Relaxed structures from a DFT study of CH3CH2O adsorbed on Ir(111) precovered with 1.9 (MeCp) per nm²

They can include metastable forms and reference structures, such as a clean host or a free molecule. Learned potentials proposed many of the starting structures, and made any amorphous part.

A slab (C20H26Ir150O), relaxed in rev-vdW-DF2 with the first 100 atoms held:
197
Lattice="13.643 0 0 -6.8215 11.8152 0 0 0 30" pbc="T T F"
Ir 1.364 0.788 6
Ir 4.093 0.788 6
Ir 6.821 0.788 6
Ir 9.55 0.788 6
Ir 12.279 0.788 6
Ir 0 3.151 6
Ir 2.729 3.151 6
Ir 5.457 3.151 6
Ir 8.186 3.151 6
Ir 10.914 3.151 6
Ir -1.364 5.514 6
Ir 1.364 5.514 6
Ir 4.093 5.514 6
Ir 6.822 5.514 6
Ir 9.55 5.514 6
Ir -2.729 7.877 6
Ir 0 7.877 6
Ir 2.729 7.877 6
Ir 5.457 7.877 6
Ir 8.186 7.877 6
Ir -4.093 10.24 6
Ir -1.364 10.24 6
Ir 1.364 10.24 6
Ir 4.093 10.24 6
Ir 6.822 10.24 6
Ir 0 0 8.228
Ir 2.729 0 8.228
Ir 5.457 0 8.228
Ir 8.186 0 8.228
Ir 10.914 0 8.228
Ir -1.364 2.363 8.228
Ir 1.364 2.363 8.228
Ir 4.093 2.363 8.228
Ir 6.822 2.363 8.228
Ir 9.55 2.363 8.228
Ir -2.729 4.726 8.228
Ir 0 4.726 8.228
Ir 2.729 4.726 8.228
Ir 5.457 4.726 8.228
Ir 8.186 4.726 8.228
Ir -4.093 7.089 8.228
Ir -1.364 7.089 8.228
Ir 1.364 7.089 8.228
Ir 4.093 7.089 8.228
Ir 6.821 7.089 8.228
Ir -5.457 9.452 8.228
Ir -2.729 9.452 8.228
Ir 0 9.452 8.228
Ir 2.729 9.452 8.228
Ir 5.457 9.452 8.228
Ir 0 1.575 10.456
Ir 2.729 1.575 10.456
Ir 5.457 1.575 10.456
Ir 8.186 1.575 10.456
Ir 10.914 1.575 10.456
Ir -1.364 3.938 10.456
Ir 1.364 3.938 10.456
Ir 4.093 3.938 10.456
Ir 6.822 3.938 10.456
Ir 9.55 3.938 10.456
Ir -2.729 6.301 10.456
Ir 0 6.301 10.456
Ir 2.729 6.301 10.456
Ir 5.457 6.301 10.456
Ir 8.186 6.301 10.456
Ir -4.093 8.665 10.456
Ir -1.364 8.665 10.456
Ir 1.364 8.665 10.456
Ir 4.093 8.665 10.456
Ir 6.821 8.665 10.456
Ir -5.457 11.027 10.456
Ir -2.729 11.027 10.456
Ir 0 11.027 10.456
Ir 2.729 11.027 10.456
Ir 5.457 11.027 10.456
Ir 1.364 0.788 12.684
Ir 4.093 0.788 12.684
Ir 6.821 0.788 12.684
Ir 9.55 0.788 12.684
Ir 12.279 0.788 12.684
Ir 0 3.151 12.684
Ir 2.729 3.151 12.684
Ir 5.457 3.151 12.684
Ir 8.186 3.151 12.684
Ir 10.914 3.151 12.684
Ir -1.364 5.514 12.684
Ir 1.364 5.514 12.684
Ir 4.093 5.514 12.684
Ir 6.822 5.514 12.684
Ir 9.55 5.514 12.684
Ir -2.729 7.877 12.684
Ir 0 7.877 12.684
Ir 2.729 7.877 12.684
Ir 5.457 7.877 12.684
Ir 8.186 7.877 12.684
Ir -4.093 10.24 12.684
Ir -1.364 10.24 12.684
Ir 1.364 10.24 12.684
Ir 4.093 10.24 12.684
Ir 6.822 10.24 12.684
Ir 2.735 0.015 14.911
Ir 8.169 0.004 14.908
Ir 13.636 0 14.919
Ir -1.359 2.365 14.893
Ir 1.369 2.361 14.903
Ir 4.077 2.354 14.911
Ir 6.82 2.376 14.904
Ir 9.548 2.381 14.904
Ir 0.014 4.726 14.916
Ir 2.709 4.713 14.912
Ir 5.466 4.71 14.918
Ir 8.186 4.72 14.91
Ir 10.904 4.713 14.917
Ir -1.372 7.102 14.918
Ir 1.358 7.092 14.894
Ir 4.092 7.085 14.888
Ir 6.826 7.081 14.894
Ir 9.553 7.079 14.894
Ir -2.708 9.44 14.911
Ir -5.454 9.453 14.887
Ir -0.004 9.455 14.909
Ir 2.721 9.451 14.894
Ir 5.457 9.465 14.911
Ir -1.349 11.807 14.91
Ir 4.114 11.805 14.925
Ir 8.181 1.562 17.048
Ir 5.424 6.323 17.049
Ir -5.443 10.98 17.046
Ir -2.751 11.035 17.048
Ir 2.732 11.049 17.039
Ir -0.015 1.576 17.103
Ir 5.454 1.578 17.061
Ir 10.915 1.584 17.052
Ir -1.379 3.946 17.056
Ir 4.107 3.948 17.052
Ir -2.718 6.309 17.061
Ir 0.002 6.291 17.056
Ir 2.733 6.319 17.063
Ir 8.179 6.334 17.135
Ir 4.089 8.646 17.072
Ir -4.108 8.661 17.062
Ir 1.39 8.654 17.133
Ir 6.835 8.662 17.067
Ir 5.435 11.019 17.195
Ir 2.742 1.562 17.28
Ir 6.799 3.936 17.283
Ir 9.577 3.933 17.304
Ir 1.358 3.969 17.302
Ir -1.388 8.647 17.305
Ir 0.002 11.049 17.287
C 0.423 1.8 19.166
C 8.168 5.782 19.186
C 0.929 8.94 19.184
O 5.353 11.115 19.2
C 1.803 1.239 19.26
C 2.757 2.313 19.329
C 0.605 3.275 19.277
C 7.459 3.496 19.326
C 6.994 4.856 19.271
C 9.361 4.888 19.282
C -0.442 8.355 19.279
C 0.717 10.419 19.272
C -0.694 10.699 19.328
C 8.958 3.507 19.371
C 2.004 3.611 19.373
H 4.349 9.299 19.412
C -1.436 9.395 19.371
H 6.797 8.828 19.602
H 1.98 0.235 19.651
H -0.374 1.303 19.734
H -0.183 3.921 19.674
H 6.037 5.191 19.674
H 10.311 5.25 19.683
H -0.603 7.351 19.682
H 1.486 11.079 19.677
H 9.468 1.449 19.836
H 3.741 2.23 19.795
H 6.898 2.676 19.779
H 8.152 6.678 19.819
H 1.716 8.503 19.811
H -1.122 11.594 19.786
H 3.538 5.06 19.868
H -3.462 9.993 19.863
C 5.016 9.999 19.985
H 10.793 2.605 20.071
H 1.875 5.643 20.093
H -3.131 8.261 20.081
C 9.706 2.471 20.168
C 2.528 4.763 20.188
C -2.698 9.267 20.181
C 6.238 9.234 20.469
H 4.425 10.37 20.849
H 6.916 9.895 21.033
H 5.94 8.39 21.113
H 9.434 2.563 21.236
H -2.47 9.447 21.248
H 2.571 4.47 21.253

A slab (C20H26Ir150O), relaxed in rev-vdW-DF2 with the first 100 atoms held:
197
Lattice="13.643 0 0 -6.8215 11.8152 0 0 0 30" pbc="T T F"
Ir 1.364 0.788 6
Ir 4.093 0.788 6
Ir 6.821 0.788 6
Ir 9.55 0.788 6
Ir 12.279 0.788 6
Ir 0 3.151 6
Ir 2.729 3.151 6
Ir 5.457 3.151 6
Ir 8.186 3.151 6
Ir 10.914 3.151 6
Ir -1.364 5.514 6
Ir 1.364 5.514 6
Ir 4.093 5.514 6
Ir 6.822 5.514 6
Ir 9.55 5.514 6
Ir -2.729 7.877 6
Ir 0 7.877 6
Ir 2.729 7.877 6
Ir 5.457 7.877 6
Ir 8.186 7.877 6
Ir -4.093 10.24 6
Ir -1.364 10.24 6
Ir 1.364 10.24 6
Ir 4.093 10.24 6
Ir 6.822 10.24 6
Ir 0 0 8.228
Ir 2.729 0 8.228
Ir 5.457 0 8.228
Ir 8.186 0 8.228
Ir 10.914 0 8.228
Ir -1.364 2.363 8.228
Ir 1.364 2.363 8.228
Ir 4.093 2.363 8.228
Ir 6.822 2.363 8.228
Ir 9.55 2.363 8.228
Ir -2.729 4.726 8.228
Ir 0 4.726 8.228
Ir 2.729 4.726 8.228
Ir 5.457 4.726 8.228
Ir 8.186 4.726 8.228
Ir -4.093 7.089 8.228
Ir -1.364 7.089 8.228
Ir 1.364 7.089 8.228
Ir 4.093 7.089 8.228
Ir 6.821 7.089 8.228
Ir -5.457 9.452 8.228
Ir -2.729 9.452 8.228
Ir 0 9.452 8.228
Ir 2.729 9.452 8.228
Ir 5.457 9.452 8.228
Ir 0 1.575 10.456
Ir 2.729 1.575 10.456
Ir 5.457 1.575 10.456
Ir 8.186 1.575 10.456
Ir 10.914 1.575 10.456
Ir -1.364 3.938 10.456
Ir 1.364 3.938 10.456
Ir 4.093 3.938 10.456
Ir 6.822 3.938 10.456
Ir 9.55 3.938 10.456
Ir -2.729 6.301 10.456
Ir 0 6.301 10.456
Ir 2.729 6.301 10.456
Ir 5.457 6.301 10.456
Ir 8.186 6.301 10.456
Ir -4.093 8.665 10.456
Ir -1.364 8.665 10.456
Ir 1.364 8.665 10.456
Ir 4.093 8.665 10.456
Ir 6.821 8.665 10.456
Ir -5.457 11.027 10.456
Ir -2.729 11.027 10.456
Ir 0 11.027 10.456
Ir 2.729 11.027 10.456
Ir 5.457 11.027 10.456
Ir 1.364 0.788 12.684
Ir 4.093 0.788 12.684
Ir 6.821 0.788 12.684
Ir 9.55 0.788 12.684
Ir 12.279 0.788 12.684
Ir 0 3.151 12.684
Ir 2.729 3.151 12.684
Ir 5.457 3.151 12.684
Ir 8.186 3.151 12.684
Ir 10.914 3.151 12.684
Ir -1.364 5.514 12.684
Ir 1.364 5.514 12.684
Ir 4.093 5.514 12.684
Ir 6.822 5.514 12.684
Ir 9.55 5.514 12.684
Ir -2.729 7.877 12.684
Ir 0 7.877 12.684
Ir 2.729 7.877 12.684
Ir 5.457 7.877 12.684
Ir 8.186 7.877 12.684
Ir -4.093 10.24 12.684
Ir -1.364 10.24 12.684
Ir 1.364 10.24 12.684
Ir 4.093 10.24 12.684
Ir 6.822 10.24 12.684
Ir 0.001 0.008 14.914
Ir 2.738 0.021 14.915
Ir 8.173 0.001 14.908
Ir -1.357 2.363 14.891
Ir 1.371 2.366 14.908
Ir 4.078 2.356 14.908
Ir 6.824 2.368 14.898
Ir 9.556 2.382 14.913
Ir 0.011 4.725 14.91
Ir 2.713 4.716 14.91
Ir 5.462 4.721 14.905
Ir 8.191 4.727 14.915
Ir 10.904 4.718 14.905
Ir -1.374 7.107 14.921
Ir 1.362 7.096 14.894
Ir 4.095 7.089 14.889
Ir 6.836 7.084 14.903
Ir 9.545 7.077 14.896
Ir -2.713 9.444 14.904
Ir -5.454 9.451 14.886
Ir -0.004 9.457 14.913
Ir 2.719 9.45 14.9
Ir 5.457 9.476 14.922
Ir -1.351 11.81 14.904
Ir 4.113 11.808 14.922
Ir -1.383 3.941 17.047
Ir -2.72 6.304 17.048
Ir 0.002 6.291 17.045
Ir 5.426 6.319 17.049
Ir -5.444 10.983 17.041
Ir -2.747 11.032 17.045
Ir 2.742 11.042 17.044
Ir -0.009 1.576 17.12
Ir 5.46 1.586 17.061
Ir 8.182 1.565 17.052
Ir 10.92 1.58 17.064
Ir 4.115 3.954 17.051
Ir 2.739 6.323 17.068
Ir 4.086 8.645 17.073
Ir -4.11 8.671 17.06
Ir 6.832 8.669 17.066
Ir 6.8 3.922 17.158
Ir 1.383 8.65 17.161
Ir 5.431 11.014 17.2
Ir 2.738 1.547 17.302
Ir 9.563 3.911 17.314
Ir 1.356 3.967 17.261
Ir 8.168 6.331 17.261
Ir -1.38 8.636 17.307
Ir 0.008 11.055 17.267
C 0.46 1.857 19.18
C 7.318 4.24 19.202
C 0.864 8.982 19.203
O 5.571 11.016 19.197
C 1.842 1.286 19.323
C 2.79 2.372 19.327
C 0.635 3.337 19.258
C 2.037 3.658 19.307
C 8.711 3.681 19.335
C 9.647 4.777 19.328
C 7.484 5.726 19.262
C 8.883 6.054 19.306
C -0.52 8.403 19.331
C -1.476 9.482 19.321
C 0.673 10.465 19.266
C -0.733 10.772 19.301
H -0.153 3.986 19.645
H 6.696 6.375 19.648
H 4.426 9.323 19.58
H 8.279 1.601 19.728
H 2.448 4.568 19.748
H -0.066 6.325 19.722
H 9.282 6.973 19.738
H -5.445 11.017 19.701
H 1.443 11.12 19.674
H -1.149 11.683 19.734
H -0.337 1.38 19.765
H 3.777 2.303 19.79
H 10.638 4.711 19.781
H -2.467 9.403 19.774
H 3.599 10.883 19.811
H 6.55 3.798 19.852
H 1.639 8.55 19.851
C 4.58 10.371 19.949
H 9.977 2.058 20.019
H -1.762 6.779 20.042
H -3.742 11.47 20.026
C 2.038 0.001 20.078
C 8.937 2.406 20.099
C -0.722 7.129 20.1
H 1.771 0.172 21.138
H 8.695 2.578 21.165
H -0.463 7.305 21.162
C 4.987 10.366 21.415
H 5.938 9.829 21.547
H 5.117 11.395 21.784
H 4.216 9.871 22.025

A slab (C20H26Ir150O), relaxed in rev-vdW-DF2 with the first 100 atoms held:
197
Lattice="13.643 0 0 -6.8215 11.8152 0 0 0 30" pbc="T T F"
Ir 1.364 0.788 6
Ir 4.093 0.788 6
Ir 6.821 0.788 6
Ir 9.55 0.788 6
Ir 12.279 0.788 6
Ir 0 3.151 6
Ir 2.729 3.151 6
Ir 5.457 3.151 6
Ir 8.186 3.151 6
Ir 10.914 3.151 6
Ir -1.364 5.514 6
Ir 1.364 5.514 6
Ir 4.093 5.514 6
Ir 6.822 5.514 6
Ir 9.55 5.514 6
Ir -2.729 7.877 6
Ir 0 7.877 6
Ir 2.729 7.877 6
Ir 5.457 7.877 6
Ir 8.186 7.877 6
Ir -4.093 10.24 6
Ir -1.364 10.24 6
Ir 1.364 10.24 6
Ir 4.093 10.24 6
Ir 6.822 10.24 6
Ir 0 0 8.228
Ir 2.729 0 8.228
Ir 5.457 0 8.228
Ir 8.186 0 8.228
Ir 10.914 0 8.228
Ir -1.364 2.363 8.228
Ir 1.364 2.363 8.228
Ir 4.093 2.363 8.228
Ir 6.822 2.363 8.228
Ir 9.55 2.363 8.228
Ir -2.729 4.726 8.228
Ir 0 4.726 8.228
Ir 2.729 4.726 8.228
Ir 5.457 4.726 8.228
Ir 8.186 4.726 8.228
Ir -4.093 7.089 8.228
Ir -1.364 7.089 8.228
Ir 1.364 7.089 8.228
Ir 4.093 7.089 8.228
Ir 6.821 7.089 8.228
Ir -5.457 9.452 8.228
Ir -2.729 9.452 8.228
Ir 0 9.452 8.228
Ir 2.729 9.452 8.228
Ir 5.457 9.452 8.228
Ir 0 1.575 10.456
Ir 2.729 1.575 10.456
Ir 5.457 1.575 10.456
Ir 8.186 1.575 10.456
Ir 10.914 1.575 10.456
Ir -1.364 3.938 10.456
Ir 1.364 3.938 10.456
Ir 4.093 3.938 10.456
Ir 6.822 3.938 10.456
Ir 9.55 3.938 10.456
Ir -2.729 6.301 10.456
Ir 0 6.301 10.456
Ir 2.729 6.301 10.456
Ir 5.457 6.301 10.456
Ir 8.186 6.301 10.456
Ir -4.093 8.665 10.456
Ir -1.364 8.665 10.456
Ir 1.364 8.665 10.456
Ir 4.093 8.665 10.456
Ir 6.821 8.665 10.456
Ir -5.457 11.027 10.456
Ir -2.729 11.027 10.456
Ir 0 11.027 10.456
Ir 2.729 11.027 10.456
Ir 5.457 11.027 10.456
Ir 1.364 0.788 12.684
Ir 4.093 0.788 12.684
Ir 6.821 0.788 12.684
Ir 9.55 0.788 12.684
Ir 12.279 0.788 12.684
Ir 0 3.151 12.684
Ir 2.729 3.151 12.684
Ir 5.457 3.151 12.684
Ir 8.186 3.151 12.684
Ir 10.914 3.151 12.684
Ir -1.364 5.514 12.684
Ir 1.364 5.514 12.684
Ir 4.093 5.514 12.684
Ir 6.822 5.514 12.684
Ir 9.55 5.514 12.684
Ir -2.729 7.877 12.684
Ir 0 7.877 12.684
Ir 2.729 7.877 12.684
Ir 5.457 7.877 12.684
Ir 8.186 7.877 12.684
Ir -4.093 10.24 12.684
Ir -1.364 10.24 12.684
Ir 1.364 10.24 12.684
Ir 4.093 10.24 12.684
Ir 6.822 10.24 12.684
Ir 2.734 0.016 14.911
Ir 8.181 0.001 14.893
Ir -1.36 2.362 14.89
Ir 1.367 2.362 14.902
Ir 4.073 2.353 14.913
Ir 6.818 2.378 14.9
Ir 9.548 2.381 14.9
Ir 0.013 4.728 14.914
Ir 2.71 4.715 14.913
Ir 5.466 4.709 14.918
Ir 8.187 4.72 14.91
Ir 10.904 4.714 14.915
Ir -1.366 7.106 14.913
Ir 1.361 7.104 14.904
Ir 4.091 7.085 14.89
Ir 6.826 7.08 14.894
Ir 9.553 7.081 14.895
Ir -2.714 9.437 14.916
Ir -0.001 9.448 14.908
Ir 2.717 9.44 14.907
Ir -5.455 9.453 14.89
Ir 5.459 9.464 14.913
Ir -1.363 11.811 14.898
Ir 4.113 11.803 14.924
Ir 6.817 11.812 14.923
Ir 8.183 1.554 17.042
Ir 10.913 1.581 17.05
Ir 0.003 6.291 17.047
Ir 2.736 11.048 17.04
Ir -0.019 1.579 17.099
Ir 5.454 1.565 17.058
Ir -1.38 3.95 17.052
Ir 4.101 3.953 17.053
Ir -2.721 6.31 17.052
Ir 2.743 6.313 17.068
Ir 5.429 6.319 17.052
Ir 8.181 6.329 17.14
Ir 4.097 8.64 17.075
Ir -4.104 8.659 17.074
Ir 6.837 8.658 17.069
Ir -5.443 10.982 17.051
Ir -2.751 11.033 17.057
Ir 0.004 11.06 17.133
Ir 5.443 11.018 17.194
Ir 2.746 1.555 17.299
Ir 6.798 3.929 17.277
Ir 9.58 3.929 17.297
Ir 1.361 3.96 17.284
Ir -1.389 8.659 17.312
Ir 1.386 8.662 17.282
C 0.393 1.824 19.164
C 8.171 5.757 19.188
C 0.025 10.525 19.182
O 5.361 11.119 19.199
C 1.756 1.232 19.267
C 0.606 3.298 19.267
C 7.463 3.47 19.316
C 2.015 3.577 19.332
C 6.997 4.831 19.269
C 9.363 4.86 19.28
C 0.756 8.247 19.33
C -1.161 9.622 19.281
C 1.207 9.611 19.265
C 2.752 2.271 19.371
C 8.959 3.48 19.361
C -0.742 8.247 19.379
H 4.434 9.263 19.428
H 6.895 8.888 19.62
H 1.906 0.223 19.658
H -0.417 1.345 19.729
H -0.165 3.963 19.66
H 6.039 5.165 19.673
H 10.31 5.213 19.69
H -2.112 9.975 19.687
H 2.166 9.953 19.659
H 9.448 1.417 19.832
H 6.907 2.644 19.763
H 2.443 4.468 19.797
H 8.157 6.651 19.826
H 1.329 7.436 19.785
H 0.036 11.421 19.815
H 4.722 2.938 19.94
H -1.22 6.198 19.886
H 4.488 1.173 20.047
H 10.791 2.56 20.049
C 5.072 9.996 19.994
H -2.556 7.358 20.128
C 4.002 2.148 20.199
C 9.703 2.439 20.154
C -1.468 7.222 20.206
C 6.323 9.283 20.483
H 4.471 10.351 20.858
H 6.976 9.976 21.035
H 6.058 8.438 21.139
H 9.442 2.541 21.225
H 3.746 2.252 21.27
H -1.177 7.334 21.267

A slab (C20H26Ir150O), relaxed in rev-vdW-DF2 with the first 100 atoms held:
197
Lattice="13.643 0 0 -6.8215 11.8152 0 0 0 30" pbc="T T F"
Ir 1.364 0.788 6
Ir 4.093 0.788 6
Ir 6.821 0.788 6
Ir 9.55 0.788 6
Ir 12.279 0.788 6
Ir 0 3.151 6
Ir 2.729 3.151 6
Ir 5.457 3.151 6
Ir 8.186 3.151 6
Ir 10.914 3.151 6
Ir -1.364 5.514 6
Ir 1.364 5.514 6
Ir 4.093 5.514 6
Ir 6.822 5.514 6
Ir 9.55 5.514 6
Ir -2.729 7.877 6
Ir 0 7.877 6
Ir 2.729 7.877 6
Ir 5.457 7.877 6
Ir 8.186 7.877 6
Ir -4.093 10.24 6
Ir -1.364 10.24 6
Ir 1.364 10.24 6
Ir 4.093 10.24 6
Ir 6.822 10.24 6
Ir 0 0 8.228
Ir 2.729 0 8.228
Ir 5.457 0 8.228
Ir 8.186 0 8.228
Ir 10.914 0 8.228
Ir -1.364 2.363 8.228
Ir 1.364 2.363 8.228
Ir 4.093 2.363 8.228
Ir 6.822 2.363 8.228
Ir 9.55 2.363 8.228
Ir -2.729 4.726 8.228
Ir 0 4.726 8.228
Ir 2.729 4.726 8.228
Ir 5.457 4.726 8.228
Ir 8.186 4.726 8.228
Ir -4.093 7.089 8.228
Ir -1.364 7.089 8.228
Ir 1.364 7.089 8.228
Ir 4.093 7.089 8.228
Ir 6.821 7.089 8.228
Ir -5.457 9.452 8.228
Ir -2.729 9.452 8.228
Ir 0 9.452 8.228
Ir 2.729 9.452 8.228
Ir 5.457 9.452 8.228
Ir 0 1.575 10.456
Ir 2.729 1.575 10.456
Ir 5.457 1.575 10.456
Ir 8.186 1.575 10.456
Ir 10.914 1.575 10.456
Ir -1.364 3.938 10.456
Ir 1.364 3.938 10.456
Ir 4.093 3.938 10.456
Ir 6.822 3.938 10.456
Ir 9.55 3.938 10.456
Ir -2.729 6.301 10.456
Ir 0 6.301 10.456
Ir 2.729 6.301 10.456
Ir 5.457 6.301 10.456
Ir 8.186 6.301 10.456
Ir -4.093 8.665 10.456
Ir -1.364 8.665 10.456
Ir 1.364 8.665 10.456
Ir 4.093 8.665 10.456
Ir 6.821 8.665 10.456
Ir -5.457 11.027 10.456
Ir -2.729 11.027 10.456
Ir 0 11.027 10.456
Ir 2.729 11.027 10.456
Ir 5.457 11.027 10.456
Ir 1.364 0.788 12.684
Ir 4.093 0.788 12.684
Ir 6.821 0.788 12.684
Ir 9.55 0.788 12.684
Ir 12.279 0.788 12.684
Ir 0 3.151 12.684
Ir 2.729 3.151 12.684
Ir 5.457 3.151 12.684
Ir 8.186 3.151 12.684
Ir 10.914 3.151 12.684
Ir -1.364 5.514 12.684
Ir 1.364 5.514 12.684
Ir 4.093 5.514 12.684
Ir 6.822 5.514 12.684
Ir 9.55 5.514 12.684
Ir -2.729 7.877 12.684
Ir 0 7.877 12.684
Ir 2.729 7.877 12.684
Ir 5.457 7.877 12.684
Ir 8.186 7.877 12.684
Ir -4.093 10.24 12.684
Ir -1.364 10.24 12.684
Ir 1.364 10.24 12.684
Ir 4.093 10.24 12.684
Ir 6.822 10.24 12.684
Ir 2.727 0.01 14.899
Ir 8.182 0.001 14.892
Ir 13.632 0.006 14.933
Ir -1.355 2.356 14.898
Ir 1.361 2.364 14.908
Ir 4.084 2.359 14.9
Ir 6.821 2.369 14.895
Ir 9.553 2.38 14.909
Ir 0.01 4.721 14.909
Ir 2.708 4.719 14.915
Ir 5.462 4.72 14.901
Ir 8.189 4.725 14.91
Ir 10.904 4.72 14.91
Ir -1.366 7.106 14.913
Ir 1.363 7.105 14.902
Ir 4.092 7.085 14.889
Ir 6.836 7.08 14.906
Ir 9.542 7.08 14.899
Ir -2.712 9.437 14.916
Ir -0.001 9.45 14.91
Ir 2.718 9.442 14.907
Ir -5.453 9.453 14.889
Ir 5.457 9.464 14.913
Ir -1.362 11.809 14.898
Ir 4.113 11.804 14.927
Ir -1.38 3.947 17.041
Ir -2.716 6.311 17.046
Ir 0 6.291 17.042
Ir 2.734 11.043 17.043
Ir 5.453 1.575 17.064
Ir 8.187 1.554 17.054
Ir 10.9 1.577 17.057
Ir 6.79 3.914 17.149
Ir 4.112 3.953 17.055
Ir 2.748 6.31 17.07
Ir 5.428 6.318 17.051
Ir 4.094 8.64 17.073
Ir -4.106 8.676 17.072
Ir 6.837 8.665 17.068
Ir -5.444 10.986 17.051
Ir -2.756 11.034 17.053
Ir -0.002 11.062 17.131
Ir -0.012 1.573 17.226
Ir 2.756 1.554 17.151
Ir 5.436 11.01 17.193
Ir 9.564 3.921 17.28
Ir 1.377 3.965 17.282
Ir 8.165 6.324 17.263
Ir -1.387 8.656 17.322
Ir 1.385 8.663 17.271
C 0.84 1.26 19.225
C 2.236 1.811 19.206
C 7.281 4.18 19.207
C 7.453 5.671 19.246
C 0.025 10.53 19.18
O 5.336 11.09 19.201
C -0.119 2.326 19.288
C 2.038 3.302 19.266
C 0.633 3.613 19.312
C 8.687 3.65 19.262
C 9.626 4.738 19.316
C 8.848 6.01 19.308
C 0.79 8.263 19.323
C -1.148 9.611 19.289
C 1.219 9.634 19.256
C -0.707 8.243 19.384
H 4.413 9.229 19.403
H 0.621 0.256 19.595
H 6.66 6.308 19.642
H 6.871 8.867 19.65
H 2.177 9.991 19.637
H -1.116 2.217 19.715
H 8.888 2.66 19.68
H 2.81 3.949 19.689
H -2.098 9.951 19.709
H 0.222 4.51 19.776
H 10.615 4.671 19.768
H -1.225 6.19 19.848
H 9.224 6.928 19.76
H 1.378 7.463 19.779
H 0.026 11.431 19.808
C 5.033 9.965 19.986
H 3.234 0.104 20.074
H 4.216 1.586 20.067
H 6.244 2.498 20.084
H 5.3 4.007 20.066
C 3.199 1.197 20.203
C 6.308 3.59 20.207
C -1.402 7.209 20.223
H -2.485 7.385 20.24
C 6.277 9.255 20.501
H 4.41 10.311 20.837
H 6.916 9.946 21.074
H 2.872 1.415 21.238
H 6.637 3.807 21.242
H 5.999 8.409 21.151
H -1.026 7.267 21.261
